- SrTeSe₂ in Pm, #6: r2SCAN+rVV10 ħω_p 5.13 eV, root-mean-square Fermi velocity 12.3 ×10⁵ m/s, ρλ 23.1 ×10⁻¹⁶ Ω m², ħω_p,min 0.35 eV, ħω_p (max) 6.69 eV, ρλ product along the best axis 14.1 ×10⁻¹⁶ Ω m²